Crystal, Symmetry, Functional, Result
orthorhombic VMo4 intermetallic, "Fmmm, #69", PBE, D(E) averaged from about 0.2 eV below to about 0.2 eV above EF 0.555 states/eV per atom
body-centered cubic Au, -, PBE, D(E) averaged from about 0.2 eV below to about 0.2 eV above EF 0.293 states/eV per atom; avg. Fermi velocity vF 13.72 10⁵ m/s